| formula | space group | system | method | result | experiment |
|---|---|---|---|---|---|
| monoclinic cobalt niobium telluride Co2NbTe6 | C2/m | - | r²SCAN | density 6.88 g/cm³; energy above competing phases 35 meV/atom; cohesive energy 3.54 eV/atom; states at Fermi level 0.26 per eV per atom | - |
| monoclinic nickel iron oxide NiFe2O4 | C2/m | - | r²SCAN+U | density 5.38 g/cm³; energy above competing phases 54 meV/atom | NiFe2O4 (spinel, Fd-3m): density = 5.368 g/cm³ (calculated from cell) |
| rhombohedral CaYPTe | R3m | - | r²SCAN+rVV10 | density 4.41 g/cm³; energy above competing phases 113 meV/atom; cohesive energy 4.95 eV/atom | - |
| orthorhombic zinc gold fluoride ZnAuF3 | Pbca | - | r²SCAN | density 7.97 g/cm³; energy above competing phases 57 meV/atom; cohesive energy 3.33 eV/atom | - |
| orthorhombic cobalt palladium germanide CoPd5Ge3 | Amm2 | - | r²SCAN | density 10.07 g/cm³; energy above competing phases 66 meV/atom; cohesive energy 4.48 eV/atom; states at Fermi level 0.17 per eV per atom | - |
| triclinic YMg2O2(PO4) | P-1 | - | r²SCAN+rVV10 | density 3.91 g/cm³; cohesive energy 5.95 eV/atom | - |
| trigonal intermetallic NbFe2Rh3 | P-3m1 | - | r²SCAN | density 10.18 g/cm³; energy above competing phases 81 meV/atom; cohesive energy 5.65 eV/atom; states at Fermi level 0.64 per eV per atom | - |
| ZrIBr | P31m | - | r²SCAN | density 5.19 g/cm³; energy above competing phases 74 meV/atom; cohesive energy 3.96 eV/atom | - |
| cubic lanthanum magnesium germanide La2Mg3Ge3 | Im-3m | ISPIN = 1 | r²SCAN | density 4.78 g/cm³; cohesive energy 3.45 eV/atom; states at Fermi level 0.562 per eV per atom | - |
| triclinic Sr2TiSiO6 | P-1 | ISPIN = 1 | r²SCAN | density 4.44 g/cm³; cohesive energy 6.24 eV/atom | - |
| Hf2SiN4 | Pca21 | - | r²SCAN | density 8.65 g/cm³; energy above competing phases 7 meV/atom; cohesive energy 6.89 eV/atom | - |
| AuGa3O6 | P21/c | - | r²SCAN | density 7.63 g/cm³; energy above competing phases 29 meV/atom; cohesive energy 4.47 eV/atom | - |